{"formula": "HfRuN", "sg": "No. 156", "xc": "DFT (PBEsol)", "formation energy [eV per atom]": -0.56}
{"formula": "Cu3Sn", "sg": "No. 221", "measured": "Cu3Sn (orthorhombic Cu3Ti type, Pmmn): formation enthalpy -0.085 eV/atom", "xc": "DFT (PBEsol)", "formation energy [eV per atom]": 0.02}
{"formula": "WTaNb2C4", "sg": "No. 123", "xc": "MACE-MPA-0 (machine-learned potential)", "formation energy [eV per atom]": -0.38}
{"formula": "C15 HfW2", "xc": "PW91", "formation energy [eV per atom]": -0.18}
{"formula": "BPSe4", "sg": "I-4", "xc": "BLYP", "formation energy [eV per atom]": -0.09}
{"formula": "LiCa3", "sg": "No. 221", "xc": "DFT (PBEsol)", "formation energy [eV per atom]": 0.06}
{"formula": "WRuRhAl", "sg": "No. 99", "xc": "DFT (PBE)", "remark": "doubtful: it includes the strain energy of another functional's geometry", "formation energy [eV per atom]": -0.45}
{"formula": "ordered Sn0.5Si0.5O2", "sg": "No. 109", "xc": "DFT-LDA", "formation energy [eV per atom]": -2.45}